First-principles data

Compound & Case & Method & Remark & Result \\
\hline
Ni_3 cluster on graphene & most stable configuration found, no reaction with the surface & GGA-PBEsol & the same calculation in r2SCAN+rVV10 missed its lab check & Eb = [n E_adatom/slab − E_cluster/slab − (n − 1) E_slab]/n 0.72 eV; adatom detachment energy (one atom, final state an isolated adatom) 1.75 eV; energy per metal atom referenced to the bulk phase of the metal 2.64 eV; average energy per atom needed to remove all atoms of the cluster from the surface to vacuum as free atoms 2.82 eV \\
a 3-atom Ru cluster on Ru(0001) & lowest form found, unreacted with the surface & GGA-PBEsol & the same calculation in r2SCAN+rVV10 missed its lab check & Eb = [n E_adatom/slab − E_cluster/slab − (n − 1) E_slab]/n 0.41 eV; adatom detachment energy (one atom, final state an isolated adatom) 0.90 eV; energy per metal atom referenced to the bulk phase of the metal 1.11 eV; average energy per atom needed to remove all atoms of the cluster from the surface to vacuum as free atoms 6.65 eV \\
Sn_5 on clean Si(100)-p(2×2) with buckled dimers & most stable configuration found, no reaction with the surface & GGA-PBEsol & the same calculation in r2SCAN+rVV10 missed its lab check; may include a change of the surface itself; the flat form isn't level & Eb = [n E_adatom/slab − E_cluster/slab − (n − 1) E_slab]/n 0.40 eV; adatom detachment energy (one atom, final state an isolated adatom) 0.91 eV \\
cluster of 3 Rh atoms on the bare TiN(100) surface & most stable configuration found, no reaction with the surface & r2SCAN+rVV10 & this method missed its lab check & Eb = [n E_adatom/slab − E_cluster/slab − (n − 1) E_slab]/n 0.49 eV; adatom detachment energy (one atom, final state an isolated adatom) 0.80 eV; energy per metal atom referenced to the bulk phase of the metal 1.54 eV; average energy per atom needed to remove all atoms of the cluster from the surface to vacuum as free atoms 4.25 eV \\
a 6-atom Ir cluster on monolayer MoSe2 & lowest form found, unreacted with the surface & HSE06+D3(BJ)//r2SCAN+rVV10 & the same calculation in r2SCAN+rVV10 missed its lab check; rests on an intact structure that is metastable against reacting with the surface & Eb = [n E_adatom/slab − E_cluster/slab − (n − 1) E_slab]/n 1.47 eV; fragmentation energy, N → 4 + 2 atoms, both fragments adsorbed 3.40 eV \\
W(110)-supported Sb4 cluster & most stable configuration found, no reaction with the surface & RPBE & the same calculation in r2SCAN+rVV10 missed its lab check; a much lower form may have been missed; a larger cell may hold a lower, longer shape & Eb = [n E_adatom/slab − E_cluster/slab − (n − 1) E_slab]/n -0.19 eV; adatom detachment energy (one atom, final state an isolated adatom) -0.27 eV; average energy per atom needed to remove all atoms of the cluster from the surface to vacuum as free atoms 3.98 eV; fragmentation energy, N → 2 + 2 atoms, both fragments adsorbed -0.32 eV \\
3-atom Au cluster on a single sheet of h-BN & most stable configuration found, no reaction with the surface & GGA-PBEsol & the same calculation in r2SCAN+rVV10 missed its lab check & Eb = [n E_adatom/slab − E_cluster/slab − (n − 1) E_slab]/n 1.34 eV; adatom detachment energy (one atom, final state an isolated adatom) 1.21 eV; energy per metal atom referenced to the bulk phase of the metal 1.98 eV; average energy per atom needed to remove all atoms of the cluster from the surface to vacuum as free atoms 1.75 eV \\
Cu(111)-supported Bi2 cluster & most stable configuration found, no reaction with the surface & RPBE & the same calculation in r2SCAN+rVV10 missed its lab check & Eb = [n E_adatom/slab − E_cluster/slab − (n − 1) E_slab]/n 0.13 eV; adatom detachment energy (one atom, final state an isolated adatom) 0.26 eV; average energy per atom needed to remove all atoms of the cluster from the surface to vacuum as free atoms 2.50 eV \\